Simulation summary

monoclinic ordered ZnSnSi₀.₅Ge₀.₅O₅ (C2) by DFT-LDA → mean electron mass 0.30 electron masses
orthorhombic RhTaP(001) (Pnma), d_slab = 7.1 Å by r2SCAN meta-GGA → calculated band gap 0.00 eV [lab value: bulk RhTaP (C37 (Co2Si type), Pnma): band gap = 0 eV (a metal, no gap)]
orthorhombic AuZr₂C (Cmcm) by r²SCAN+SOC → density of states within about 0.2 eV of the Fermi level 0.566 states/eV per atom
cubic potassium hexafluoromanganate(IV), Sr atom occupying a K lattice site, 1 out of 8 by SOGGA11 (remark: doubtful: it includes the strain energy of another functional's geometry) → substitution energy -1.85 eV
tetragonal NiIr₂O₆(101) (P4₂/mnm), d_slab = 8.0 Å by PBEsol+DMFT → calculated band gap 0.00 eV
triniobium octabromide, neutral Br vacancy (site 3 of 4) in a sheet, supercell size: 33 atoms by HSE06 hybrid DFT → density of states within about 0.4 eV of the Fermi level 0.257 states/eV per atom
monoclinic SnZr₂Hf₂S₁₀ (C2/m), two-dimensional crystal, 2 layers thick by DFT-LDA → calculated smallest direct gap 1.190 eV
monoclinic SnCu₂Pd₂ (C2/m) by MACE-MPA-0 (machine-learned potential) → bulk modulus 119 GPa
tetragonal Al₅Cu₄Ni(101) (P4/mmm), d_slab = 11.6 Å by TASK → density of states within about 0.2 eV of the Fermi level 0.270 states/eV per atom
trigonal Al₃B₃As₄Sb₂ (P3m1) by vdW-DF2 → energy of formation 0.06 eV per atom
monoclinic FeSbSe(100) (P2₁/c), d_slab = 11.3 Å by DFT (PBEsol) → calculated band gap 0.00 eV
ZrGeO4 (P21/c), (010) surface, 7.0 Å film by r2SCAN meta-GGA → mean distance to the nearest neighbour 1.871 Å, distance between the film's outermost nuclei 6.569 Å, shortest distance between two atoms 1.793 Å
rhombohedral cadmium cyanamide (R3̄m), Ge atom occupying a Cd lattice site, 1 out of 16 by r2SCAN meta-GGA → calculated widest gap near the Fermi level 2.553 eV, calculated gap between filled and empty levels 2.553 eV
orthorhombic AgLaSrSSe₂ (Cmcm), As atom occupying a Se lattice site, 1 out of 12 by HSE06 hybrid DFT → calculated gap between filled and empty levels 0.000 eV
InGa2As3 (C2221), (110) surface, 16.5 Å film by PET-OMAD-S (machine-learned potential) → surface energy 0.79 J/m²
orthorhombic HgAg₂SiS₄ (Pmn2₁) by HSE06 hybrid DFT → median energy of the optical transitions 6.799 eV
rhombohedral cadmium chloride (R3̄m), two-dimensional crystal, 5 layers thick by rev-vdW-DF2 → electron affinity 4.66 eV
rhombohedral InAg₂Au₂ (R3m), neutral Au antisite on the Ag site (next to 9 Ag and 3 Au), supercell size: 35 atoms by DFT (PBEsol) → density of states within about 0.4 eV of the Fermi level 0.319 states/eV per atom
γ2-Al₈Mn₅ (R3m) by r²SCAN+rVV10 → density of states within about 0.4 eV of the Fermi level 0.476 states/eV per atom, spin polarisation near the Fermi level -23.83 %, largest spin moment on one atom 3.363 μB
tetragonal MoHfSi₄(110) (P4/mmm), d_slab = 9.1 Å by TM → surface energy 2.21 J/m²
orthorhombic Au₃Pt(110) (Pmmm), d_slab = 9.3 Å by r2SCAN meta-GGA → surface energy 1.06 J/m²
orthorhombic Al₃Ga₃P₂As₄ (Pmm2), Ge atom occupying a Ga lattice site (next to 3 As and 1 P), 1 out of 6 by PET-OMat-S (machine-learned potential) → substitution energy 1.09 eV
tetragonal NbTi₄N₄(100) (I4/m), d_slab = 13.3 Å by HSE06 hybrid DFT → calculated band gap 0.00 eV
hexagonal PtCaGe(101̄0) (P6̄2m), d_slab = 6.1 Å by HSE06 hybrid DFT → density of states within about 0.2 eV of the Fermi level 0.332 states/eV per atom
MnPt6Ni5 (P2/m), (001) surface, 19.4 Å film by HSE06 hybrid DFT (remark: doubtful) → work function 4.68 eV
trigonal GaCu₄Pt(101̄0) (P3̄m1), d_slab = 10.8 Å by r2SCAN meta-GGA → density of states within about 0.2 eV of the Fermi level 0.334 states/eV per atom
cubic La₄PoTe₃ (Pm3̄m) by BEEF-vdW → volume 35.4 Å³ per atom
LaCoGa6 (P4/mmm), In substituting for Ga (next to 2 Co and 3 Ga), 1 in 24 by r2SCAN meta-GGA → substitution energy 0.43 eV
monoclinic Al₃Ag₄(010) (Cm), d_slab = 7.4 Å by r²SCAN+D3(BJ) → density of states within about 0.2 eV of the Fermi level 0.297 states/eV per atom
orthorhombic ordered Zr₀.₆₂₅Ti₀.₃₇₅N (Cmm2), Hf atom occupying a Zr lattice site (site 1 of 4), 1 out of 10 by r2SCAN meta-GGA → lattice constant a 6.316 Å, lattice constant b 8.942 Å, lattice constant c 6.309 Å, mean distance from the doped site to its 6 nearest neighbours 2.207 Å, change in volume per atom -0.262 %
monoclinic Ni₂Cu₃Ag₄ (C2/m) by PET-OMat-S (machine-learned potential) → transverse speed of sound in a polycrystal 1.734 km/s, elastic Debye temperature 241.0 K
rhombohedral PtIr₃(112̄0) (R3̄m), d_slab = 5.5 Å by r²SCAN+rVV10 → density of states within about 0.2 eV of the Fermi level 1.531 states/eV per atom